With r2SCAN, we obtain for Hf₃Cu₂Al₇ (R3̄m) an elastic stiffness constant C11 of 246 GPa, an elastic stiffness constant C12 of 60.5 GPa, an elastic stiffness constant C13 of 75.3 GPa, an elastic stiffness constant C33 of 253 GPa, an elastic stiffness constant C44 of 93.8 GPa and an elastic stiffness constant C14 of -2.0 GPa.